Computed values

crystal	space group	case	theory	remark	result
In$_{2}$NAs	P3m1	+3% (10-10) biaxial strain, out-of-plane dimension fixed	r2SCAN	-	density of states within about 0.2 eV of the Fermi energy 0.181 states/eV per atom; average Fermi velocity 3.711 10⁵ m/s; direction-averaged Drude plasma frequency 2.082 eV; ρ × λ (directional average) 52.74 10⁻¹⁶ Ω m²; energy relative to the unstrained structure 21.18 meV/atom; average in-plane stress (tensile positive) 4.890 GPa
AuLaAs	P6$_{3}$/mmc	-	r2SCAN+D3(BJ)	-	density of states within about 0.2 eV of the Fermi energy 0.776 states/eV per atom
YRuGa	P-6m2	-	r2SCAN	-	density of states within about 0.2 eV of the Fermi energy 0.616 states/eV per atom; average Fermi velocity 5.084 10⁵ m/s; direction-averaged Drude plasma frequency 5.177 eV; in-plane Drude plasma frequency 5.818 eV; ω$_{p}$ ∥ c 3.563 eV; ρ × λ (directional average) 11.09 10⁻¹⁶ Ω m²
Ag3Cu	P4/mmm	-	rev-vdW-DF2	-	density of states within about 0.2 eV of the Fermi energy 0.269 states/eV per atom; average Fermi velocity 11.65 10⁵ m/s
MgY$_{5}$	P-6m2	in the unit cell of Ca$_{5}$Mg	HSEsol+SOC	-	density of states within about 0.2 eV of the Fermi energy 1.552 states/eV per atom
WHf$_{2}$Si$_{6}$	C222	-	rMS-RPBEl	-	density of states within about 0.2 eV of the Fermi energy 0.223 states/eV per atom
Ga$_{2}$MgSi$_{2}$	I4/mmm	-	r2SCAN	-	density of states within about 0.2 eV of the Fermi energy 0.309 states/eV per atom
W2Co3Al	Cmmm	-	TM	-	density of states within about 0.2 eV of the Fermi energy 0.698 states/eV per atom
RhRuBaP$_{2}$	I-4m2	-	LAK	-	density of states within about 0.2 eV of the Fermi energy 0.338 states/eV per atom
Nb$_{2}$CSb MAX phase	P6$_{3}$/mmc	-	r2SCAN	-	density of states within about 0.2 eV of the Fermi energy 0.529 states/eV per atom
Ni$_{2}$PtSi$_{4}$	R-3m	-	mBEEF	-	density of states within about 0.2 eV of the Fermi energy 0.256 states/eV per atom
GaAuCaSr	R3m	in the unit cell of SrCaRhGa	r2SCAN+rVV10	-	density of states within about 0.2 eV of the Fermi energy 0.808 states/eV per atom; average Fermi velocity 3.847 10⁵ m/s
ZnPt2Si2	C2/m	-	r2SCAN+rVV10	-	density of states within about 0.2 eV of the Fermi energy 0.258 states/eV per atom
zirconium diphosphide	P6/mmm	-	r2SCAN	-	density of states within about 0.2 eV of the Fermi energy 0.525 states/eV per atom; average Fermi velocity 7.770 10⁵ m/s
Ir$_{2}$CaBaGe$_{6}$	Amm2	at 12 GPa	HSE06	-	density of states within about 0.2 eV of the Fermi energy 0.288 states/eV per atom
L12 HfPt3	Pm-3m	-	TM	-	density of states within about 0.2 eV of the Fermi energy 0.058 states/eV per atom
PdBaO$_{3}$	Pm-3m	-	PBEsol	-	density of states within about 0.2 eV of the Fermi energy 1.099 states/eV per atom; total energy with respect to the P63mc structure 152.8 meV/atom
Au2Ge2BiSb	Pm	+0.5% uniaxial strain along [001]	HSE06	doubtful: it relaxed to a cell whose proportions differ from the given one's by over 8%	density of states within about 0.2 eV of the Fermi energy 0.397 states/eV per atom; energy relative to the unstrained structure 0.118 meV/atom; applied uniaxial stress (σ > 0 for tension) 0.296 GPa
HfZrAu8	P4/m	-	r2SCAN+rVV10	doubtful	density of states within about 0.2 eV of the Fermi energy 0.328 states/eV per atom
RuMoV$_{2}$	Fm-3m	-	rSCAN	-	density of states within about 0.2 eV of the Fermi energy 0.486 states/eV per atom
FeNb$_{3}$	Fm-3m	-	HISS	doubtful: a missing or small moment may come from starting with too little spin, or none	density of states within about 0.2 eV of the Fermi energy 0.751 states/eV per atom; average Fermi velocity 4.384 10⁵ m/s
Y$_{2}$NBi	P4/nmm	-	AM05	-	density of states within about 0.2 eV of the Fermi energy 0.117 states/eV per atom
Zr$_{2}$TiSi$_{2}$	P4/mbm	-	PBEsol	-	density of states within about 0.2 eV of the Fermi energy 0.988 states/eV per atom; G$_{VRH}$ 98.61 GPa; E$_{VRH}$ 241.7 GPa; C$_{11}$ 272.9 GPa; C$_{12}$ 75.81 GPa; C$_{13}$ 101.9 GPa
WVTi$_{2}$N$_{2}$	P4mm	in the unit cell of Ti$_{2}$TaWN$_{2}$	PBEsol	-	density of states within about 0.2 eV of the Fermi energy 0.712 states/eV per atom; direction-averaged Drude plasma frequency 4.460 eV; in-plane Drude plasma frequency 5.260 eV; ω$_{p}$ ∥ c 2.088 eV; ρ × λ (directional average) 9.768 10⁻¹⁶ Ω m²; ab-plane ρ × λ 7.276 10⁻¹⁶ Ω m²
Ca4Cu3AuGa2	Cm	+1% biaxial strain in the (001) plane	PBEsol	-	density of states within about 0.2 eV of the Fermi energy 0.531 states/eV per atom; energy relative to the unstrained structure 1.544 meV/atom; average in-plane stress (tensile positive) 1.136 GPa
Heusler InAg$_{2}$Li	-	-	TM	-	density of states within about 0.2 eV of the Fermi energy 0.274 states/eV per atom; average Fermi velocity 12.56 10⁵ m/s
Ga$_{2}$Au$_{2}$ScCa	P-3m1	in the unit cell of SrScAu$_{2}$Ga$_{2}$	PBEsol	-	density of states within about 0.2 eV of the Fermi energy 0.454 states/eV per atom
GaPtCoTi	I-4m2	at 4 GPa	LDA	-	density of states within about 0.2 eV of the Fermi energy 0.476 states/eV per atom; average Fermi velocity 2.139 10⁵ m/s
Nb$_{2}$TiYGe$_{2}$	P4mm	in the unit cell of YScNb$_{2}$Ge$_{2}$	LDA (VWN)	-	density of states within about 0.2 eV of the Fermi energy 0.905 states/eV per atom
Ge$_{2}$C	I-4m2	-	rSCAN	-	density of states within about 0.2 eV of the Fermi energy 0.027 states/eV per atom
Cu$_{2}$PtZr	P4/mmm	-	PBEsol	-	density of states within about 0.2 eV of the Fermi energy 1.093 states/eV per atom
Ni$_{2}$Co$_{2}$GeSi	P4mm	-	SOGGA	-	density of states within about 0.2 eV of the Fermi energy 1.170 states/eV per atom; spin polarisation in the vicinity of the Fermi level -34.27 %; largest on-site spin moment 0.310 μ_B